First-principles data

When trigonal barium manganese tin oxide Ba<sub>3</sub>MnSn<sub>2</sub>O<sub>9</sub> (space group P-3m1, No. 164) is calculated with r²SCAN+U, the average atomic basin volume of barium from Bader analysis is 20.8 Å³, the average atomic basin volume of manganese from Bader analysis is 6.9 Å³, the average atomic basin volume of tin from Bader analysis is 9.5 Å³ and the average atomic basin volume of oxygen from Bader analysis is 12.4 Å³.
When MoO2ICl (space group Cc) is calculated with r²SCAN+rVV10 shifted to the HSE06 gap, the refractive index n in the crystallographic c direction at λ = 589 nm is 1.16, the RI (589 nm, ⊥ bc plane) is 2.90 and the b-axis refractive index at 589 nm is 2.78.
We ran r²SCAN+rVV10 on Ba2BiFeSe5 (space group Pnma) and found that its energy offset ΔE to the next same-spin valence band is 0.00 eV.
We ran r²SCAN on the 193Ir Mössbauer spectrum of tetragonal Ir<sub>2</sub>FeAl intermetallic (space group P4/mmm, No. 123) and found that its Ir Mössbauer isomer shift with respect to iridium metal is -0.29 mm/s.
We ran r²SCAN on orthorhombic HfTiTa<sub>14</sub> intermetallic (space group Cmmm, No. 65) and found that its Bader partial charge averaged over Hf sites is 0.82 e, its Bader partial charge averaged over Ti sites is 1.04 e and its Bader partial charge averaged over Ta sites is -0.13 e.
We ran r²SCAN shifted to the HSE06 gap on hexagonal Ca<sub>3</sub>SiO<sub>5</sub> (tricalcium silicate) (space group P6<sub>3</sub>mc, No. 186) and found that its absorption threshold for vertical transitions at α = 1 μm⁻¹ is 5.70 eV, its theoretical absorption onset relative to the band gap is 1.34 eV, its absorption threshold for vertical transitions at α = 10 μm⁻¹ is 7.17 eV, its α at 589 nm (direct transitions only) is 0.00 per μm and its ideal solar cell efficiency for a 0.5 μm thick absorber with direct absorption only is 0.0 %.
When triclinic C<sub>6</sub>H<sub>16</sub>B<sub>10</sub> (space group P-1, No. 2) is calculated with r²SCAN+rVV10, the hole mass 16° off [1−10] is 8.4 mₑ and the valence-band hole effective mass at an angle of 6° to c is 30 mₑ.
We ran r²SCAN on orthorhombic LaMg<sub>5</sub>Rh<sub>6</sub> intermetallic (space group Cmmm, No. 65) and found that its mean atomic volume is 16 Å3/atom.
We ran r²SCAN on rhombohedral lithium scandium plutonium sulfide LiSc<sub>3</sub>Pu<sub>3</sub>S<sub>8</sub> (space group R-3m, No. 166) and found that its mean atomic volume is 21 Å3/atom.
We ran r²SCAN+rVV10 on Rb4NaNp3S8 (space group R-3m) and found that its magnetic moment per atom is 0.6 μB/atom.
When hexagonal LaPdPtIn intermetallic (space group P-6m2, No. 187) is calculated with r²SCAN, the shear elastic modulus is 33.8 GPa, the modulus of elasticity in tension is 91.0 GPa, the transverse contraction ratio is 0.34, the volumetric mass density is 10.4 g/cm^3, the B is 95.6 GPa and the universal anisotropy is 0.10.
We ran r²SCAN on tetragonal Ba<sub>3</sub>ScZn<sub>4</sub> intermetallic (space group P4/mmm, No. 123) and found that its maximum ρλ over the transport axes is 46.3 ×10⁻¹⁶ Ω m².
We ran r²SCAN on tetragonal ZrTa<sub>2</sub>Ga<sub>4</sub> intermetallic (space group I4/mmm, No. 139) and found that its average atomic basin volume of zirconium from Bader analysis is 15.8 Å³, its average atomic basin volume of tantalum from Bader analysis is 16.5 Å³ and its average atomic basin volume of gallium from Bader analysis is 17.4 Å³.
We ran r²SCAN on trigonal CoCdIO<sub>6</sub> (space group P312, No. 149) and found that its principal EFG component V<sub>zz</sub> at the I site is 4.92 ×10²¹ V/m², its η of the EFG at I is 0.00, its magnitude of C<sub>Q</sub>(I) is 81.8 MHz, its max. NQR freq. (I) is 24.5 MHz, its principal EFG component V<sub>zz</sub> at the O site is -12.9 ×10²¹ V/m² and its η of the EFG at O is 0.94.
When HfNb3Zn8 (space group P3m1) is calculated with r²SCAN, the magnetic moment per atom is 0.0 μB/atom.
We ran r²SCAN on tetragonal Y<sub>5</sub>Mg<sub>4</sub>Al<sub>4</sub> intermetallic (space group I4/m, No. 87) and found that its lightness in the CIE L*a*b* color space is 77, its CIELAB a* is 1, its CIE 1976 b* coordinate is 1 and its CIELAB chroma is 2.